DFT results

Zn2InAl3O8 (Cm), -4.5% biaxial strain in the (010) plane by PBE (remark: doubtful) → direction-averaged hole mass m_h (harmonic mean) 1.932 m_0
SnSiO4 (Pc) by PBEsol (remark: doubtful) → direction-averaged hole mass m_h (harmonic mean) 4.715 m_0
Pb₂TiSnO₆ (P4mm) by PBEsol → direction-averaged hole mass m_h (harmonic mean) 0.658 m_0
SnGeTi₂O₈ (P3), P = 6 GPa by PBEsol+U → direction-averaged hole mass m_h (harmonic mean) 2.755 m_0
HfZr₃S₈ (P-43m) by PBE (remark: doubtful) → direction-averaged hole mass m_h (harmonic mean) 0.674 m_0
LiOH (P4/nmm), +2% biaxial strain in (001), no Poisson relaxation by r2SCAN+D3(BJ) → direction-averaged hole mass m_h (harmonic mean) 1.899 m_0, strain energy 1.476 meV per atom, average in-plane stress (σ_xx + σ_yy)/2 (tensile > 0) 2.146 GPa
Y₂ScInN₄ (P2/m) by AM05 → direction-averaged hole mass m_h (harmonic mean) 0.398 m_0
ZrSiC₂ (P3m1) by PW91 → direction-averaged hole mass m_h (harmonic mean) 0.847 m_0
SiGeO₄ (P2₁/c), (001) in-plane biaxial strain of +0.75% by PBEsol → direction-averaged hole mass m_h (harmonic mean) 1.266 m_0
NaCO₂ (P2₁/c), ε_[010] = -1%, uniaxial by PBEsol (remark: doubtful) → direction-averaged hole mass m_h (harmonic mean) 5.655 m_0
Hf₅SiN₈ (I-4) by PBEsol → direction-averaged hole mass m_h (harmonic mean) 1.425 m_0
Ba₄Y₂ScGaSe₁₀ (Cm) by r2SCAN → direction-averaged hole mass m_h (harmonic mean) 0.509 m_0
InAl₃PAs₃ (Pm), ε_[001] = -1.6%, uniaxial by PBE+D4 → direction-averaged hole mass m_h (harmonic mean) 0.245 m_0
WMoSe4, sheet, -1.6% biaxial strain in its plane by GFN1-xTB (tight binding) → direction-averaged hole mass m_h (harmonic mean) 0.994 m_0, strain energy 5.662 meV per atom, mean in-plane 2D stress (positive = tensile) -1.837 N/m
TaNbSb₂O₁₀ (Pm), (001) in-plane biaxial strain of -2.4% by PBEsol (remark: doubtful) → direction-averaged hole mass m_h (harmonic mean) 2.180 m_0
ScIn2GaO6 (R3), +1% uniaxial strain along [1-100] by PBE (remark: doubtful) → direction-averaged hole mass m_h (harmonic mean) 1.974 m_0
Pb₂ZrTiO₆ (I4/m) by r2SCAN → direction-averaged hole mass m_h (harmonic mean) 0.684 m_0
w-BN (P6₃mc), (11-20) in-plane biaxial strain of +0.8% by GLLB-SC → direction-averaged hole mass m_h (harmonic mean) 1.235 m_0
LaLuSc₂O₆ (R3) by PBEsol (remark: doubtful) → direction-averaged hole mass m_h (harmonic mean) 2.132 m_0
InGa₂Al₂As₅ (Cm) by r2SCAN → direction-averaged hole mass m_h (harmonic mean) 0.183 m_0
Ti₂N₂O (Cmc2₁) by PBEsol (remark: doubtful) → direction-averaged hole mass m_h (harmonic mean) 1.907 m_0
GeHf₅N₈ (Pm) by r2SCAN (remark: doubtful) → direction-averaged hole mass m_h (harmonic mean) 1.706 m_0
MgZn₂Te₃ (P-4m2) by PBEsol → direction-averaged hole mass m_h (harmonic mean) 0.281 m_0
Zn3SSe2 (Cmc21), -3% biaxial strain in the (100) plane by PBEsol → direction-averaged hole mass m_h (harmonic mean) 0.351 m_0, strain energy 15.12 meV per atom, average in-plane stress (σ_xx + σ_yy)/2 (tensile > 0) -3.505 GPa